{"compound": "Zr5SiSb3", "space_group": "P6_3/mcm", "system": "Mössbauer signal from 121Sb nuclei", "method": "r²SCAN", "δ(Sb) relative to InSb [mm/s]": 1.83, "eQV_zz(Sb) [mm/s]": 3.38, "Sb-site V_zz [×10²¹ V/m²]": 7.70, "η_Q(Sb)": 1}
{"compound": "Ca4SbNSe", "space_group": "Cmcm", "system": "121Sb Mössbauer spectrum", "method": "r2SCAN+rVV10", "δ(Sb) relative to InSb [mm/s]": 1.86, "eQV_zz(Sb) [mm/s]": 3.38, "Sb-site V_zz [×10²¹ V/m²]": -7.72, "η_Q(Sb)": 0.20}